DFT results

ATS-type SiO2 molecular sieve at 8 bar and 380 K, 5% Cl2 in N2, emptied to 0.02 bar | PBE-D4 | working capacity ΔN 1.07 mmol/g